Computed values

Compound  System  Functional  Lowest optical phonon at the zone centre (negative if imaginary) [cm⁻¹]  Mean lattice thermal conductivity at 300 K [W/(m K)]  Mean lattice thermal conductivity at 300 K with a single isotope of each element [W/(m K)]
sinoite (N₂OSi₂)  -1.5% axial strain in the [001] direction  r²SCAN  194.8  95.09  96.73